| crystal | symmetry | method | result |
|---|---|---|---|
| ZrPbO$_{4}$ | I$\bar{4}$m2 | DFT (PBEsol) | elastic stiffness coefficient c$_{33}$ 192.0 GPa; elastic stiffness coefficient c$_{44}$ 8.78 GPa; polycrystalline Poisson's ratio ν (Hill average) 0.425 |
| Hf$_{4}$NiCu | P4/mmm | DFT (PBEsol) | elastic stiffness coefficient c$_{33}$ 182.0 GPa; elastic stiffness coefficient c$_{44}$ 70.64 GPa; polycrystalline Poisson's ratio ν (Hill average) 0.307; longitudinal acoustic velocity (polycrystalline average) 4.082 km s⁻¹; isotropic aggregate V$_{S}$ 2.155 km s⁻¹; Θ$_{D}$ (elastic) 275.2 K |
| HfTiSi | I4/mmm | DFT (PBEsol) | elastic stiffness coefficient c$_{33}$ 315.5 GPa; elastic stiffness coefficient c$_{44}$ 97.27 GPa; polycrystalline Poisson's ratio ν (Hill average) 0.287 |
| Mo2NbSi2 | P4/mbm | DFT (PBEsol) | elastic stiffness coefficient c$_{33}$ 347.9 GPa; elastic stiffness coefficient c$_{44}$ 129.7 GPa; polycrystalline Poisson's ratio ν (Hill average) 0.319; longitudinal acoustic velocity (polycrystalline average) 6.712 km s⁻¹; isotropic aggregate V$_{S}$ 3.459 km s⁻¹; Θ$_{D}$ (elastic) 472.0 K |